Calculated properties

harmonic transition-state theory on rev-vdW-DF2 predicts that the reaction Pt(CH3)(CO)2* → Pt(CO)2* + CH3* on Si-terminated PtSi(011) (axes b < a < c) (remark: this method missed its lab check on barriers) has a log10 of the forward rate coefficient in s⁻¹ at 200 °C of 11.9, a log10 of the forward rate coefficient in s⁻¹ at 300 °C of 12.1, a log10 of the forward rate coefficient in s⁻¹ at 400 °C of 12.2 and a log10(k_rev/s⁻¹) at 300 °C, per site at unit coverages of -2.9.

PBEsol on r2SCAN geometries gives As_Al at the (0001) I2 stacking fault in aluminum nitride (space group P6₃mc) (in the q = 0 charge state) (remark: not checked against measurements; a lower structure may be missing) a segregation energy at the site closest to the fault plane (negative = bound) of -0.388 eV.

DD-PBE0 on HSE06 geometries gives Al on Si's site in Si2N2O (space group Cmc21) (charge 0, spin 1/2, about C1 symmetry, nucleus: Si with 1 O at 1.61 Å and 3 N at 1.71 to 1.76 Å, 1.76 Å from the atom with the most spin, mean of 2 alike) (remark: the isotropic part lacks core polarization) an isotropic part of the ²⁹Si hyperfine tensor of 27.3 MHz and an axial component b of the ²⁹Si hyperfine tensor (A∥ = a + 2b) of 0.22 MHz.

optB88-vdW//r2SCAN+rVV10 gives the reaction AlMe3 → AlC2H6* + CH3* (AlMe3 = trimethylaluminium) on amorphous SiO₂ with 4.1 OH/nm² (surface cell area 1.45 nm²) (remark: not checked against measurements; one patch of a glass that a learned potential made; the slab has a lower form) a ΔE, separated reactants → adsorbed products of -2.67 eV.